First-principles data

monoclinic Zr$_{13}$N$_{14}$ in C2/m
functional: DFT-r2SCAN
density: 6.44 g cm⁻³
cohesive energy per atom: 7.06 eV per atom
density of states at the Fermi energy: 0.281 per eV per atom

monoclinic MoLaO$_4$ in C2/c
functional: r2SCAN+U
density: 6.01 g cm⁻³
signed distance to the hull of all other phases (positive above): 10 meV per atom

orthorhombic Ga$_4$Pd$_5$Ca$_2$ in Fmmm
functional: DFT-r2SCAN
density: 7.15 g cm⁻³
signed distance to the hull of all other phases (positive above): 46 meV per atom
cohesive energy per atom: 4.03 eV per atom
density of states at the Fermi energy: 0.39 per eV per atom

trigonal CdLaPTe in P3m1
functional: DFT-r2SCAN
density: 5.59 g cm⁻³
cohesive energy per atom: 3.80 eV per atom

Na2BeSiSe4 in C2/c
functional: DFT-r2SCAN
density: 3.57 g cm⁻³
signed distance to the hull of all other phases (positive above): 38 meV per atom
cohesive energy per atom: 3.55 eV per atom

monoclinic Sc$_2$AgTe$_3$ in C2/m
functional: DFT-r2SCAN
density: 6.08 g cm⁻³
signed distance to the hull of all other phases (positive above): 197 meV per atom
cohesive energy per atom: 3.95 eV per atom
density of states at the Fermi energy: 0.64 per eV per atom

monoclinic Zn$_{12}$As$_7$Te$_2$ in C2/m
functional: DFT-PBEsol
density: 5.77 g cm⁻³
density of states at the Fermi energy: 0.16 per eV per atom

W8Sb3As3Se16 in P3
functional: r2SCAN+D4
density: 7.79 g cm⁻³
signed distance to the hull of all other phases (positive above): 19 meV per atom

monoclinic K$_3$CsSi$_2$As$_4$ in C2/m
functional: r2SCAN+rVV10
density: 3.29 g cm⁻³
cohesive energy per atom: 3.13 eV per atom

orthorhombic Ni$_7$Sr$_{14}$O$_{27}$ in Immm
functional: DFT-r2SCAN
density: 5.54 g cm⁻³
signed distance to the hull of all other phases (positive above): 37 meV per atom
cohesive energy per atom: 5.03 eV per atom
density of states at the Fermi energy: 0.26 per eV per atom

monoclinic GaIr$_5$Ta$_4$ in P2/m
functional: DFT-r2SCAN
density: 18.73 g cm⁻³
signed distance to the hull of all other phases (positive above): 76 meV per atom
cohesive energy per atom: 7.61 eV per atom
density of states at the Fermi energy: 0.62 per eV per atom

Rb2CuTaSe4 in Fddd
functional: r2SCAN+rVV10
density: 5.02 g cm⁻³
cohesive energy per atom: 4.23 eV per atom

cubic Ba$_2$N in Fd$\bar{3}$m
functional: r2SCAN+rVV10
density: 4.80 g cm⁻³
cohesive energy per atom: 3.67 eV per atom
density of states at the Fermi energy: 0.082 per eV per atom

half-Heusler NiMnSb
functional: DFT-r2SCAN
density: 7.65 g cm⁻³
signed distance to the hull of all other phases (positive above): -120 meV per atom
cohesive energy per atom: 3.86 eV per atom
density of states at the Fermi energy: 0.29 per eV per atom
experimental value: density = 7530 kg/m³, or 7.53 g/cm³ (C1_b half-Heusler)

tetragonal K$_3$Sr$_5$Ge$_4$Ta$_4$O$_{24}$ in P4/mmm
functional: DFT-r2SCAN
density: 6.73 g cm⁻³
signed distance to the hull of all other phases (positive above): 62 meV per atom
cohesive energy per atom: 5.89 eV per atom
density of states at the Fermi energy: 0.10 per eV per atom

δ′-NbN in P63/mmc
functional: DFT-r2SCAN
density: 8.33 g cm⁻³
signed distance to the hull of all other phases (positive above): 27 meV per atom
cohesive energy per atom: 6.92 eV per atom
density of states at the Fermi energy: 0.17 per eV per atom
experimental value: NbN (hexagonal): density = 8.4 g/cm³; NbN (phase not stated): cohesive energy = 347 kcal/mol